hexagonal BaKSb (space group P6$_{3}$/mmc), (11$\bar{2}$0) surface plane, 11.9 Å slab by MS2 → conduction band minimum below the vacuum level 2.18 eV
Cs2TlVSe4 (space group I-42m), (001) surface, 11.5 Å film by HISS → conduction band minimum below the vacuum level 3.51 eV
tetragonal ordered Cd$_{0.4}$Hg$_{0.4}$Zn$_{0.2}$Se (space group I$\bar{4}$m2), (100) surface plane, 6.4 Å slab by DFT-HSE06 → conduction band minimum below the vacuum level 4.14 eV
Sc2Se3 (space group Fddd), (010) surface, 5.4 Å film by DFT-HSE06 → conduction band minimum below the vacuum level 3.77 eV
monoclinic TlBeCl$_{3}$ (space group C2/m), (110) surface plane, 13.5 Å slab by r2SCAN+SOC → conduction band minimum below the vacuum level 2.89 eV
trigonal TlCsTe (space group P3m1), (11$\bar{2}$0) surface plane, 7.5 Å slab by DFT-PBEsol → conduction band minimum below the vacuum level 2.45 eV
Zr3N4 (space group R-3m), (11-20) surface, 6.8 Å film by HISS → conduction band minimum below the vacuum level 1.89 eV
tetragonal AgMgRbTe$_{2}$ (space group I$\bar{4}$m2), (100) surface plane, 6.7 Å slab by DFT-r2SCAN → conduction band minimum below the vacuum level 2.76 eV
hexagonal SrHOCl (space group P6$_{3}$mc), (11$\bar{2}$0) surface plane, 8.2 Å slab by AM05 → conduction band minimum below the vacuum level 0.85 eV
monoclinic ordered Cd$_{0.25}$Zn$_{0.75}$S$_{0.5}$Se$_{0.5}$ (space group Cm), (010) surface plane, 5.9 Å slab by r2SCAN+D4 → conduction band minimum below the vacuum level 3.60 eV
orthorhombic PdRa$_{2}$O$_{3}$ (space group Immm), (100) surface plane, 7.9 Å slab by MGGAC → conduction band minimum below the vacuum level 1.64 eV
monoclinic ZnCd$_{2}$Te$_{3}$ (space group C2), (100) surface plane, 6.7 Å slab by HISS+SOC → conduction band minimum below the vacuum level 3.36 eV
orthorhombic ZrLi$_{2}$O$_{3}$ (space group Cmmm), (010) surface plane, 9.5 Å slab by DFT-r2SCAN → conduction band minimum below the vacuum level 2.04 eV
orthorhombic ordered GaP$_{0.2}$As$_{0.6}$Sb$_{0.2}$ (space group Imm2), (010) surface plane, 6.1 Å slab by SCAN+rVV10 → conduction band minimum below the vacuum level 4.81 eV
Cs2In2As2O (space group C2/m), (010) surface, 10.8 Å film by DFT-HSE06 → conduction band minimum below the vacuum level 2.63 eV
ZnWO4, (001) film, about 8 Å thick ({101} on the underlying tetragonal axes) by DFT-PBEsol → conduction band minimum below the vacuum level 5.01 eV
HfSn2S6 (space group C2/m), sheet, 2 layers by HSE06@PBE → conduction band minimum below the vacuum level 5.32 eV
CsRbTe3 (space group Cmc21), (110) surface, 6.8 Å film by HSE12 → conduction band minimum below the vacuum level 2.26 eV
monoclinic ordered Sn$_{0.8}$Ge$_{0.2}$SSe (space group Cm), 2D form, 1-layer by rVV10 (remark: doubtful) → conduction band minimum below the vacuum level 5.90 eV
tetragonal ordered Sr$_{0.5}$Ca$_{0.5}$TiO$_{3}$ (space group I$\bar{4}$2m), (100) surface plane, 5.4 Å slab by DFT-r2SCAN → conduction band minimum below the vacuum level 2.21 eV
tetragonal GeSc$_{2}$Te$_{4}$ (space group I$\bar{4}$m2), (100) surface plane, 5.9 Å slab by DFT-r2SCAN → conduction band minimum below the vacuum level 4.13 eV
ScBiS3 (space group P21/m), (100) surface, 18.3 Å film by DFT-r2SCAN → conduction band minimum below the vacuum level 5.97 eV
rhombohedral BiRbF$_{6}$ (space group R$\bar{3}$), (11$\bar{2}$0) surface plane, 15.7 Å slab by DFT (LDA) → conduction band minimum below the vacuum level 6.81 eV
orthorhombic CoBiO$_{3}$ (space group Pnma), (100) surface plane, 10.9 Å slab by DFT-r2SCAN → conduction band minimum below the vacuum level 4.56 eV